formula, symmetry, functional, Debye temperature (elastic) [K], observed
wurtzite HgS, -, GGA-PBEsol, 164.8, "HgS (phase not stated): Debye temperature 152 K (calorimetric, extrapolated to 0 K)"
RuAgCu2, P3m1, GGA-PBEsol, 334.9, -